First-principles data

Within PET-MAD-S 1.6 (machine-learned potential), GaAl2H9 (P-3m1) is found to have a bulk modulus K of 61 GPa.